Computed values

* NaNbS6 (sodium niobium sulfide) [Cc], (13-1) surface plane: r2SCAN+rVV10 γ_surf 0.28 J/m2
* CoAl2O4 (cobalt aluminum oxide) [Fd-3m], (311) surface plane: r²SCAN (remark: may be polar) γ_surf 1.93 J/m2
* Bi2Sn8HgIr7Rh2 [R-3m], (0001) surface plane: r²SCAN γ_surf 0.35 J/m2
* C49 TiSi2 [Cmcm], (021) surface plane: GGA-PBEsol γ_surf 1.83 J/m2